At the PBEsol ΔSCF on HSE06 geometries level, a Ge atom (bonded to 4 Si at 2.39 to 2.54 Å; 2.3 Å from the defect's centre; 0.5 Å into the Si0.75Ge0.25 from the interface) at a Ge vacancy (charge -1; spin moment 1 μB; 2.1 Å into the Si0.75Ge0.25 from the interface) in a stack of SiO2 on Si0.75Ge0.25(001) biaxially strained to the Si lattice constant (remark: atoms' shifts narrowly missed their lab check; one small model of the interface; the alloy is an ordered stand-in) shows an initial-state contribution to the Ge 2p core-level shift relative to the same atom without the defect of -0.55 eV and a final-state term of ΔEB(Ge 2p) relative to the same atom in the defect-free model of 0.04 eV.